B3LYP-D4/C-PCM gives the Si(CH3)(OH)2-OSiH3 cluster (model of a low-k organosilicate) at the second transition state of aqueous Si-O cleavage by OH⁻ (no further explicit waters, etchant at 1 mol/L, associative path; at this point: Si-O breaks) a Si-O distance (bond to the leaving group) of 2.263 Å and a magnitude of the imaginary frequency of 183 cm-1.
B3LYP-D4/C-PCM predicts that the TS2 structure for aqueous-phase Si–O scission of Si(OH)2F-OSi(OH)3 (a molecular model of SiO2) by the HF2⁻ anion (4 further explicit waters, etchant at 1 mol/L, associative path; at this point: Si-O breaks and H transfer) (remark: the vibrations don't confirm a saddle) has a Si-O distance (bond to the leaving group) of 2.701 Å and a magnitude of the imaginary frequency of 28 cm-1.